First-principles data

We ran r²SCAN+rVV10 on AgCd2GaS4(100) covered by TaB2(10-12) and found that its closest atomic contact across the interface is 2.41 Å and its interface dipole (ID) is -0.537 eV.
We ran r²SCAN+rVV10 on P63/mmc Ti(0001) on Pnma Sb2S3(101) (remark: this method failed a lab check: work of separation) and found that its work of separation is 3.53 J/m².
We ran r²SCAN+rVV10 with HSE06 band edges on GaAs(100) on top of MoSe2(0001), fit 2 and found that its VBM of the film relative to the substrate is 0.818 eV and its CBM of the film relative to the substrate is 0.722 eV.
We ran r²SCAN+rVV10 with HSE06 band edges on I222 Ag2BaSnSe4(001) on P63mc MgTe(10-10) and found that its VBM of the film relative to the substrate is 0.759 eV and its CBM of the film relative to the substrate is -1.48 eV.
When Ru(0001) covered by V2C(110) is calculated with r²SCAN+rVV10, the work of separation is 5.46 J/m², the closest atomic contact across the interface is 2.23 Å and the work function of the film minus that of the substrate is -1.52 eV.
When a TiTe2(0001) contact on Te(10-10) is calculated with r²SCAN+rVV10 with HSE06 band edges (remark: this method failed a lab check: a barrier's change between two metals on one substrate), the Ec − EF at the interface is 0.540 eV and the EF − Ev at the interface is -0.128 eV.
We ran r²SCAN on YThN2 [P4/mmm] and found that its first-stage gravimetric Cu uptake capacity is 24.3 %.
When AgCu2PS4(110) covered by Al(110), fit 4 is calculated with r²SCAN+rVV10 (remark: this method failed a lab check: work of separation), the work of separation is 0.880 J/m².
When Fm-3m CaO(100) on Pnma YCuS2(001) is calculated with r²SCAN+rVV10, the work of separation is 0.555 J/m², the closest atomic contact across the interface is 1.90 Å and the interface dipole (ID) is -1.23 eV.
When cubic ZrO2(111) on top of K3Bi(10-10), fit 2 is calculated with r²SCAN+rVV10 with HSE06 band edges, the VBM of the film relative to the substrate is -4.64 eV and the CBM of the film relative to the substrate is 0.187 eV.
When Bi(0001) covered by Pb(111) is calculated with r²SCAN+rVV10, the work of separation is 0.581 J/m², the closest atomic contact across the interface is 3.26 Å and the work function of the film minus that of the substrate is -0.218 eV.
We ran r²SCAN+rVV10 with HSE06 band edges on ScPdSb(110) on top of ZnTe(110) and found that its VBM of the film relative to the substrate is 1.63 eV and its CBM of the film relative to the substrate is -0.00234 eV.
When CuAlSe2(110) covered by WB2(0001) is calculated with r²SCAN+rVV10, the closest atomic contact across the interface is 2.52 Å and the interface dipole (ID) is 0.725 eV.
We ran r²SCAN+rVV10 on Pnma TcP3(100) on P21 HfZrO4(001) [ferroelectric hafnia (100)] and found that its work of separation is 0.899 J/m², its closest atomic contact across the interface is 1.63 Å and its interface dipole (ID) is 0.622 eV.
We ran r²SCAN+rVV10 on cubic TaN(100) covered by LaSe(100) and found that its work of separation is 1.25 J/m², its closest atomic contact across the interface is 2.54 Å and its work function of the film minus that of the substrate is -0.776 eV.
When a HfS2/MoS2 heterobilayer is calculated with HSE06 with r²SCAN's spin-orbit shift, the computed bandgap of the bottom layer is 2.07 eV and the computed bandgap of the top layer is 2.01 eV.